DFT results

At the PET-OMat-S (machine-learned potential) level, TaMoCN in P3m1 shows an average volume per atom of 10.8 Å3/atom. According to HSE, quadruple perovskite SrCu3Sn4O12 has a calculated band gap Eg of 3.08 eV. According to rVV10, RePtSe2Te2 in P-3m1 has a net spin moment of 0.18 Bohr magnetons per atom. According to PBEsol+SOC, LaAgZn2 intermetallic in Fm-3m has an average volume per atom of 19.9 Å3/atom. At the HSE level, MoN (molybdenum nitride) in P6_3/mmc (biaxial ε∥ = -1.5%, (11-20) plane) shows a calculated band gap Eg of 0.00 eV. Experimentally, unstrained MoN (hexagonal, ordered, P63mc) has a band gap of 0 eV (a metal, no gap). According to LDA, Fe2CoMn3 intermetallic in P2/m (using the Fe2CoPt3 cell parameters) (remark: doubtful) has an electronic DOS in a window of about ±0.2 eV centered on the Fermi energy of 1.640 states/eV per atom, a spin polarization around the Fermi energy of -9.08 % and a largest atomic spin magnetic moment of 2.480 Bohr magnetons. According to GGA-PBEsol, Mg2Ag3Cd3 intermetallic in P-6m2 (uniaxially strained by +0.8% along [1-100]) has an average volume per atom of 18.5 Å3/atom. According to vdW-DF3-opt1, MgCd3SSe3 in P3m1 (biaxial ε∥ = -3%, (0001) plane) has a direction-averaged hole mass mh (harmonic mean) of 0.260 m_0. At the GGA-PBEsol level, FePt2Zn intermetallic in P4/mmm (biaxial ε∥ = -1.2%, (001) plane) shows a mean in-plane stress σ∥ (positive = tensile) of -3.243 GPa. At the rVV10 level, TiFeN (titanium iron nitride) in P4/nmm (parallel spins) shows an electronic DOS in a window of about ±0.4 eV centered on the Fermi energy of 0.659 states/eV per atom, a spin polarization around the Fermi energy of 2.78 % and a largest atomic spin magnetic moment of 2.010 Bohr magnetons. At the MACE-MPA-0 (machine-learned potential) level, V2Ni3Pd3 intermetallic in Fmmm shows a lowest ω_opt(Γ) (< 0 if imaginary) of 36.77 cm^-1. According to GGA-PBEsol, Pd3PtCu4 intermetallic in Im-3m has an average volume per atom of 13.0 Å3/atom. At the MS-PBEl level, Ni3O4 (nickel oxide) in Cmmm (+3% (001) biaxial strain, out-of-plane dimension fixed) shows an electronic DOS in a window of about ±0.2 eV centered on the Fermi energy of 0.752 states/eV per atom. At the PET-OMat-S+D3(BJ) (machine-learned potential) level, Bi3SbSeTe5 in R3m shows a ΔEf of -0.22 eV per atom. According to GGA-PBEsol, V6NiP (vanadium nickel phosphide) in P-3 has a bulk modulus of 221 GPa. According to LAK, MoCr2Ge (molybdenum chromium germanide) in Ama2 has a calculated band gap Eg of 0.00 eV. According to MACE-MPA-0 (machine-learned potential), TaNbSe5 in C2/m has a bulk modulus of 27 GPa. According to HISS, CuZnS2O8 in C2/m has a largest atomic spin magnetic moment of 0.848 Bohr magnetons. According to PET-OMat-S (machine-learned potential), Ga3PBiSb in P3m1 (remark: without LO-TO splitting) has a highest Γ-point phonon frequency of 314 cm^-1. At the HSE level, Mg3Sn2S3Te2 in R3m (remark: doubtful: it includes the strain energy of another functional's geometry) shows a ΔEf of -0.83 eV per atom. At the HSE level, Al5InP2As4 in P3m1 (uniaxially strained by +1% along [1-100]) shows an average volume per atom of 23.0 Å3/atom. According to GGA-PBEsol, TiMoSi6C8 in R3m (under 10 GPa pressure) has an average volume per atom of 10.5 Å3/atom. At the rev-vdW-DF2 level, VOBr3 in Aem2 (remark: doubtful) shows a direction-averaged hole mass mh (harmonic mean) of 1.844 m_0. At the GGA-PBEsol level, SnGe2Si3N8 in Cc shows a calculated smallest direct gap of 2.762 eV. According to HSE, ScIrCoB2 in I-4m2 (remark: without LO-TO splitting) has a highest Γ-point phonon frequency of 614 cm^-1. According to r²SCAN, GeSc2Te4 in R-3m (remark: doubtful: it includes the strain energy of another functional's geometry) has an energy per atom referenced to the R3m structure of 624.2 meV atom⁻¹. At the MACE-MPA-0 (machine-learned potential) level, NaCa4Ta3O12 (sodium calcium tantalum oxide) in Im-3m shows a polycrystalline shear modulus in the Voigt-Reuss-Hill approximation of 52.12 GPa, a VRH Young's modulus of 138.6 GPa, a C11 of 272.8 GPa, a C12 of 66.71 GPa, a C44 of 31.79 GPa and a ν_VRH of 0.329. At the HSE level, Ag3Rh3Co6Al4 intermetallic in Cm (remark: doubtful: it includes the strain energy of another functional's geometry) shows a ΔEf of -0.32 eV per atom. At the rev-vdW-DF2 level, Sn2Ge2SeTe3 in Pm (uniaxially strained by +0.8% along [010]) shows a calculated smallest direct gap of 0.366 eV. At the PET-MAD-S 1.6 (machine-learned potential) level, NbVIr10 intermetallic in C2/m (remark: without LO-TO splitting) shows a highest Γ-point phonon frequency of 239 cm^-1. At the r2SCAN+rVV10 level, Li2MoTe4 (lithium molybdenum telluride) in I-42m (under 4 GPa pressure) shows a ΔV/V of -16.71 %. According to r²SCAN, CoPt2Ni5 intermetallic in I4/mmm has an electronic DOS in a window of about ±0.2 eV centered on the Fermi energy of 0.996 states/eV per atom, a spin polarization around the Fermi energy of -65.40 % and a largest atomic spin magnetic moment of 2.111 Bohr magnetons.